Simulation summary

With r2SCAN meta-GGA, we obtain for alpha-PbBiVO5 a wavenumber of the lowest-lying optical phonon at the Brillouin zone centre (negative if imaginary) of 41.86 cm⁻¹, an average ε_∞ of 4.869 and a zero-frequency electronic refractive index (directional average) of 2.207.